Simulation summary

We ran DFT (PBEsol) on the lead tin niobium oxide Pb2SnNbO6 [P4/mmm] and found that its atomic volume is 13 Å³/atom.

We ran DFT (PBE) on Cs5SrCaP3 [I-4m2] and found that its directionally averaged hole effective mass (harmonic mean) is 0.670 mₑ.

When Mn3Co3Sn2 [P4mm] (+2.25% uniaxial strain along [100]) is calculated with DFT (PBEsol) (remark: not the ground state), the electronic density of states near the Fermi level (within about 0.2 eV) is 1.124 states/eV per atom, the spin polarization near the Fermi level is -26.97 %, the largest single-site spin moment (m_max) is 2.690 μ_B, the total energy per atom referenced to zero strain is 2.381 meV atom⁻¹ and the σ (uniaxial, tension positive) is 2.537 GPa.

When In6TeSe2S3 [Cm] (-2.4% uniaxial strain along [100]) is calculated with DFT-LDA (remark: doubtful: the gap is so narrow that the bands may be inverted), the directionally averaged hole effective mass (harmonic mean) is 0.114 mₑ.

We ran r2SCAN meta-GGA on the rhenium molybdenum oxide ReMoO5 [Cc] (at 2 GPa) (remark: doubtful: the average over energy may be far from the value at the Fermi level itself, and can even change the other way) and found that its electronic density of states near the Fermi level (within about 0.4 eV) is 0.348 states/eV per atom.

We ran WC+SOC on CuPt-ordered InGaAs2 [R3m] (+1% biaxial strain in the (0001) plane, other dimensions held) (remark: doubtful: so small a gap may close between the k-points) and found that its calculated bandgap is 0.0 eV. When Ga0.5In0.5As (alloy) is measured, the band gap is 0.8 eV (polycrystal, 100 K, direct, n = 5e16 to 2.5e18 cm-3, photoconductivity).

When the bismuth niobium bromide BiNbBr8 [C2/m] is calculated with HSE06@PBE, the calculated bandgap is 1.4 eV.

We ran DFT-LDA on the nickel bromide NiBr3 [R-3] and found that its largest single-site spin moment (m_max) is 0.620 μ_B.

We ran DFT (PBEsol) on Si [Pm-3m] and found that its electronic density of states near the Fermi level (within about 0.2 eV) is 0.425 states/eV per atom, its average Fermi velocity is 13.32 10⁵ m/s, its G_Hill is 27.00 GPa, its modulus of elasticity (Hill average) is 74.84 GPa, its C11 is 220.8 GPa and its C12 is 54.04 GPa. In experiments on Si (Fd-3m), the shear modulus is 63.7 GPa (300 K) and the Young's modulus is 160 GPa (300 K, nominal value).

We ran DFT (PBEsol) on PbFCl-type SrFCl (+3% uniaxial strain along [100]) (remark: doubtful) and found that its directionally averaged hole effective mass (harmonic mean) is 1.435 mₑ.

We ran PBE+D3(BJ) on ordered In0.25Ga0.75Se [P3m1] (+0.75% uniaxial strain along [11-20]) and found that its total energy per atom referenced to zero strain is 0.299 meV atom⁻¹ and its σ (uniaxial, tension positive) is 0.551 GPa.

We ran r2SCAN meta-GGA on PtCuAsS2 [Cmc21] (-2.4% uniaxial strain along [010]) (remark: doubtful) and found that its electronic density of states near the Fermi level (within about 0.2 eV) is 0.065 states/eV per atom.